Task: estimate the r2SCAN meta-GGA result for Na3V6N11 (P4bm) (-2% [100] uniaxial strain).
Answer: hole conductivity effective mass (directional harmonic mean) 1.666 m_0, E(ε) − E(0) 1.316 meV atom⁻¹ and σ_uniaxial (tensile > 0) -1.490 GPa